the Bethe-Salpeter equation for an X-ray absorption spectrum (on r²SCAN's bands) gives Ba4 O10 Zr3 in I4/mmm (remark: at one of O's 4 sites) an O K-edge XANES first-peak cross section (BSE) of 2.02 Mb.
the Bethe-Salpeter equation for an X-ray absorption spectrum (on r²SCAN's bands) predicts that ilmenite-type zinc metagermanate in R-3 has an O K-edge XANES first-peak cross section (BSE) of 2.19 Mb.
the Bethe-Salpeter equation for an X-ray absorption spectrum (on r²SCAN's bands) gives Ca1 O3 Pt1 in Cmcm (remark: at one of O's 2 sites) an O K-edge XANES first-peak cross section (BSE) of 3.26 Mb.
the Bethe-Salpeter equation for an X-ray absorption spectrum (on r²SCAN's bands) predicts that Ba2 Ce1 O6 Pb1 in R-3 has an O K-edge XANES first-peak cross section (BSE) of 1.53 Mb.
the Bethe-Salpeter equation for an X-ray absorption spectrum (on r²SCAN's bands) predicts that Bi2 Ce1 O4 Se1 in P4/mmm has an O K-edge XANES first-peak cross section (BSE) of 1.09 Mb.
the Bethe-Salpeter equation for an X-ray absorption spectrum (on r²SCAN's bands) gives sodalite-type Ca4Al6O12S in I-43m an O K-edge XANES first-peak cross section (BSE) of 1.77 Mb.
the Bethe-Salpeter equation for an X-ray absorption spectrum (on r²SCAN's bands) gives Al10 O16 Zn1 in R3m (remark: at one of O's 8 sites) an O K-edge XANES first-peak cross section (BSE) of 1.44 Mb.
the Bethe-Salpeter equation for an X-ray absorption spectrum (on r²SCAN's bands) predicts that tricalcium arsenate (Ca3(AsO4)2) in P2_1/c (remark: at one of O's 8 sites) has an O K-edge XANES first-peak cross section (BSE) of 2.06 Mb.
the Bethe-Salpeter equation for an X-ray absorption spectrum (on r²SCAN's bands) predicts that Rb2Al2Sb2O7 in P-3m1 (remark: at one of O's 2 sites) has an O K-edge XANES first-peak cross section (BSE) of 1.82 Mb.
the Bethe-Salpeter equation for an X-ray absorption spectrum (on r²SCAN's bands) gives K3 Mo2 Na1 O8 in C2/c (remark: at one of O's 4 sites) an O K-edge XANES first-peak cross section (BSE) of 2.75 Mb.
the Bethe-Salpeter equation for an X-ray absorption spectrum (on r²SCAN's bands) gives dysprosium aluminate (DyAlO3) in Pnma (remark: at one of O's 2 sites) an O K-edge XANES first-peak cross section (BSE) of 1.58 Mb.
the Bethe-Salpeter equation for an X-ray absorption spectrum (on r²SCAN's bands) predicts that Al2(C8H22N2)(PO4)2F2 in P-1 (remark: at one of O's 4 sites) has an O K-edge XANES first-peak cross section (BSE) of 3.18 Mb.